Computed values

HSE06 run on CaPtAs (space group Pmc21), Hf substituting for Ca (next to 4 As and 6 Pt), 1 in 8 finished: calculated electronic gap between occupied and empty levels = 0.000 eV
PBEsol run on β-MnO2 (space group P42/mnm), Fe substituting for Mn, 1 in 8 finished: DOS within ~0.4 eV of E_F = 0.332 states/eV per atom, spin polarization near the Fermi level = 17.26 %, net spin magnetic moment per cell = 0.754 Bohr magnetons, highest spin moment of any atom = 2.129 Bohr magnetons
PBEsol run on NbRhCoGa (space group F-43m) finished: DOS within ~0.4 eV of E_F = 0.627 states/eV per atom, spin polarization near the Fermi level = -3.95 %, highest spin moment of any atom = 1.369 Bohr magnetons
PBEsol+D3(BJ) run on (010)-oriented orthorhombic SrI₂ surface (space group No. 61), 7.6 Å film (remark: doubtful: it includes the strain energy of another functional's geometry) finished: surface energy per unit area = 0.25 J/m^2